Calculated properties

formula; system; theory; remark; result
amorphous ternary oxide containing indium and zinc in a mole ratio of 2 to 1; "Zn atom (bonded to 4 O; 3.58 Å from the defect) at an O vacancy holding one H (charge +1; as H on metal; the missing O was bonded to 1 In and 2 Zn; nearest metals Zn at 1.9 Å, In at 1.9 Å, Zn at 2.4 Å, In at 3.4 Å and In at 3.5 Å)"; r2SCAN; "such values missed their lab check; a learned potential made the glass"; "quadrupole coupling C_Q of ⁶⁷Zn -15.5 MHz; field-gradient asymmetry η 0.53"
amorphous ternary oxide containing indium and zinc in a mole ratio of 1 to 3; Zn atom (bonded to 4 O at 1.95 to 2.00 Å) (the lower in coupling of 2 such), defect-free quenched configuration #7; r2SCAN with semicore states; "such values missed their lab check; a learned potential made the glass"; quadrupole coupling C_Q of ⁶⁷Zn -6.8 MHz
amorphous ternary oxide containing indium and zinc in a mole ratio of 1 to 2; "Zn atom (bonded to 4 O; to 5 O without the defect; 3.17 Å from the defect) at interstitial H (charge -1; as H on metal; nearest metals Zn at 1.8 Å, In at 1.9 Å, In at 2.3 Å, Zn at 2.8 Å and Zn at 3.2 Å)"; LAK on r2SCAN geometries; "such values missed their lab check; a learned potential made the glass; usually not the lowest form at this charge; includes a lasting rearrangement of the glass; the sign means little, as η is near 1"; quadrupole coupling C_Q of ⁶⁷Zn 26.5 MHz
amorphous ternary oxide containing gallium and zinc in a mole ratio of 5 to 1; "Zn atom (bonded to 4 O; 3.61 Å from the defect) at an O vacancy holding one H (charge -1; as H on metal; the missing O was bonded to 3 Ga; nearest metals Ga at 1.6 Å, Ga at 2.1 Å, Ga at 2.2 Å, Zn at 3.2 Å and Ga at 3.6 Å)"; r2SCAN; "such values missed their lab check; a learned potential made the glass; metals trap two of the electrons"; "quadrupole coupling C_Q of ⁶⁷Zn 15.6 MHz; field-gradient asymmetry η 0.63"
amorphous In-Zn oxide (In:Zn = 1:5); "Zn atom (bonded to 3 O; 3.90 Å from the defect) at interstitial H (charge +1; as a hydroxyl; nearest metals Zn at 2.2 Å, Zn at 2.4 Å, Zn at 2.4 Å, Zn at 2.7 Å and In at 2.7 Å)"; r2SCAN; "such values missed their lab check; a learned potential made the glass; includes a lasting rearrangement of the glass"; "quadrupole coupling C_Q of ⁶⁷Zn 51.6 MHz; field-gradient asymmetry η 0.03"
amorphous Ga-Zn oxide (Ga:Zn = 1:1); "Zn atom (bonded to 4 O; 2.86 Å from the defect) at interstitial H (charge +1; as a hydroxyl; nearest metals Zn at 2.2 Å, Zn at 2.5 Å, Ga at 2.7 Å, Zn at 2.7 Å and Ga at 2.8 Å)"; HSE06 on r2SCAN geometries; "such values missed their lab check; a learned potential made the glass; includes a lasting rearrangement of the glass"; quadrupole coupling C_Q of ⁶⁷Zn 18.6 MHz
amorphous indium gallium zinc oxide with an atomic ratio of In:Ga:Zn = 2:1:2; Zn atom (bonded to 4 O at 1.96 to 2.12 Å), defect-free quenched configuration #7; r2SCAN with semicore states; "such values missed their lab check; a learned potential made the glass"; quadrupole coupling C_Q of ⁶⁷Zn -19.0 MHz
amorphous In-Ga-Zn oxide (In:Ga:Zn = 1:4:1); "Zn atom (with a share of the trapped electrons; neighbours O at 1.96 and 2.06 Å; H at 2.23 Å; nearest metal Ga at 2.41 Å; 1.56 Å from the defect) at an O vacancy holding one H (charge -1; as H on metal; the missing O was bonded to 2 Ga and 1 Zn; nearest metals Zn at 1.6 Å, Ga at 1.7 Å, Ga at 1.9 Å, Ga at 3.2 Å and Ga at 3.2 Å)"; LAK on r2SCAN geometries; "such values missed their lab check; a learned potential made the glass; metals trap two of the electrons, and in HSE06 such forms are almost never as stable as charge +1"; "quadrupole coupling C_Q of ⁶⁷Zn 37.0 MHz; field-gradient asymmetry η 0.59"
amorphous Ga-Zn oxide (Ga:Zn = 1:2); "Zn atom (bonded to 4 O; 3.50 Å from the defect) at interstitial H (charge -1; as a hydroxyl; nearest metals Ga at 2.4 Å, Ga at 2.5 Å, Zn at 2.8 Å, Ga at 2.8 Å and Zn at 3.3 Å)"; LAK on r2SCAN geometries; "such values missed their lab check; a learned potential made the glass; it may ionize in a larger cell; metals trap two of the electrons, and in HSE06 such forms are almost never as stable as charge +1; includes a lasting rearrangement of the glass"; quadrupole coupling C_Q of ⁶⁷Zn 38.6 MHz
amorphous indium gallium zinc oxide with an atomic ratio of In:Ga:Zn = 2:1:3; "Zn atom (bonded to 4 O; 3.15 Å from the defect) at an O vacancy holding one H (charge +1; as H on metal; the missing O was bonded to 3 In and 1 Zn; nearest metals In at 2.0 Å, In at 2.1 Å, Zn at 2.5 Å, In at 2.6 Å and Zn at 3.2 Å)"; HSE06 on r2SCAN geometries; "such values missed their lab check; a learned potential made the glass"; quadrupole coupling C_Q of ⁶⁷Zn -13.3 MHz
a-InGaZnO₄ (cooling rate 270 K/ps); "Zn atom (neighbours O at 1.93, 1.98, 2.02 and 2.11 Å; nearest metal Ga at 2.75 Å; 2.3 Å from the defect) at interstitial H (charge +1; as a hydroxyl; nearest metals Zn at 2.3 Å, Zn at 2.6 Å, In at 2.7 Å, Ga at 2.7 Å and Zn at 2.7 Å)"; HSE06 on r2SCAN geometries; "such values missed their lab check; a learned potential made the glass"; "quadrupole coupling C_Q of ⁶⁷Zn 21.6 MHz; field-gradient asymmetry η 0.69"
amorphous indium gallium zinc oxide with an atomic ratio of In:Ga:Zn = 5:1:6; "Zn atom (bonded to 4 O; 3.22 Å from the defect) at an O vacancy holding one H (charge +1; as H on metal; the missing O was bonded to 4 Zn; nearest metals Zn at 1.9 Å, Zn at 1.9 Å, Zn at 1.9 Å, Zn at 2.2 Å and Ga at 3.4 Å)"; LAK on r2SCAN geometries; "such values missed their lab check; a learned potential made the glass"; quadrupole coupling C_Q of ⁶⁷Zn 23.1 MHz
amorphous indium gallium zinc oxide with an atomic ratio of In:Ga:Zn = 1:3:6; "Zn atom (bonded to 4 O; 3.80 Å from the defect) at interstitial H (charge -1; as a hydroxyl; nearest metals Zn at 2.2 Å, Zn at 2.4 Å, Ga at 2.4 Å, Zn at 2.7 Å and Zn at 2.8 Å)"; LAK on r2SCAN geometries; "such values missed their lab check; a learned potential made the glass; metals trap two of the electrons, and in HSE06 such forms are almost never as stable as charge +1; includes a lasting rearrangement of the glass"; quadrupole coupling C_Q of ⁶⁷Zn 27.6 MHz
amorphous In-Ga-Zn oxide (In:Ga:Zn = 3:1:2); "Zn atom (neighbours O at 1.91, 1.91, 2.09 and 2.21 Å; nearest metal Ga at 3.12 Å; 2.15 Å from the defect) at an O vacancy (charge +2; the missing O was bonded to 2 In and 1 Zn; nearest metals Zn at 2.2 Å, In at 2.3 Å, In at 2.4 Å, Zn at 2.7 Å and In at 3.0 Å)"; LAK on r2SCAN geometries; "such values missed their lab check; a learned potential made the glass; includes a lasting rearrangement of the glass; the sign means little, as η is near 1"; "quadrupole coupling C_Q of ⁶⁷Zn 28.6 MHz; field-gradient asymmetry η 0.88"
amorphous Ga-Zn oxide (Ga:Zn = 1:5); "Zn atom (bonded to 4 O; 3.96 Å from the defect) at an O vacancy (charge 0; the missing O was bonded to 1 Ga and 2 Zn; nearest metals Zn at 1.6 Å, Zn at 1.6 Å, Ga at 2.4 Å, Zn at 2.7 Å and Zn at 2.8 Å)"; HSE06 on r2SCAN geometries; "such values missed their lab check; a learned potential made the glass"; quadrupole coupling C_Q of ⁶⁷Zn 23.1 MHz
amorphous ternary oxide containing indium and zinc in a mole ratio of 1 to 1; "Zn atom (bonded to 4 O; 2.30 Å from the defect) at interstitial H (charge -1; as a hydroxyl; nearest metals Zn at 2.3 Å, In at 2.5 Å, Zn at 2.5 Å, Zn at 2.7 Å and In at 3.0 Å)"; HSE06 on r2SCAN geometries; "such values missed their lab check; a learned potential made the glass; it may ionize in a larger cell; metals trap two of the electrons, and in HSE06 such forms are almost never as stable as charge +1; includes a lasting rearrangement of the glass"; quadrupole coupling C_Q of ⁶⁷Zn -24.3 MHz
amorphous ternary oxide containing gallium and zinc in a mole ratio of 2 to 1; "Zn atom (bonded to 4 O; to 5 O without the defect; 2.32 Å from the defect) at an O vacancy (charge +2; the missing O was bonded to 2 Ga and 1 Zn; nearest metals Ga at 1.8 Å, Zn at 2.3 Å, Ga at 2.4 Å, Ga at 3.1 Å and Ga at 3.1 Å)"; LAK on r2SCAN geometries; "such values missed their lab check; a learned potential made the glass"; quadrupole coupling C_Q of ⁶⁷Zn 19.2 MHz
amorphous In-Ga-Zn oxide (In:Ga:Zn = 1:1:2); Zn atom (bonded to 4 O at 1.91 to 2.01 Å), defect-free, quenched sample 8; LAK on r2SCAN geometries; "such values missed their lab check; a learned potential made the glass"; quadrupole coupling C_Q of ⁶⁷Zn 44.0 MHz
amorphous indium gallium zinc oxide with an atomic ratio of In:Ga:Zn = 1:1:4; "Zn atom (bonded to 6 O; to 5 O without the defect; 2.76 Å from the defect) at interstitial H (charge -1; as a hydroxyl; nearest metals Zn at 2.5 Å, Zn at 2.7 Å, Zn at 2.8 Å, Zn at 2.8 Å and Ga at 3.0 Å)"; LAK on r2SCAN geometries; "such values missed their lab check; a learned potential made the glass; metals trap two of the electrons, and in HSE06 such forms are almost never as stable as charge +1"; quadrupole coupling C_Q of ⁶⁷Zn 22.4 MHz
amorphous indium gallium zinc oxide with an atomic ratio of In:Ga:Zn = 5:1:3; "Zn atom (bonded to 5 O; 3.35 Å from the defect) at interstitial H (charge -1; as H on metal; nearest metals Zn at 1.7 Å, In at 1.9 Å, Zn at 2.5 Å, Ga at 2.9 Å and In at 3.2 Å)"; r2SCAN; "such values missed their lab check; a learned potential made the glass; usually not the lowest form at this charge"; "quadrupole coupling C_Q of ⁶⁷Zn 15.4 MHz; field-gradient asymmetry η 0.21"